Simulation summary

* diamond cubic Si (space group Fd-3m), Mn on Si's site, charge +1, spin 1, about Td symmetry, nucleus: Si with 4 Si at 2.35 to 2.36 Å, 3.88 Å from the atom with the most spin, mean of 12 alike: DD-PBE0 on HSE06 geometries (remark: may be spin-contaminated) spin density integrated over the atom's Voronoi cell -0.014 electrons
* 4H-carborundum, oxygen–phosphorus defect pair (O$_\text{C}$–P$_\text{Si}$), 4H polytype, charge +2, spin 1/2, on the hexagonal site of C and the quasi-cubic site of Si, about Cs symmetry, nucleus: P with 3 C at 1.78 to 1.79 Å, part of the defect and with the most spin: r²SCAN on HSE06 geometries spin density integrated over the atom's Voronoi cell 0.499 electrons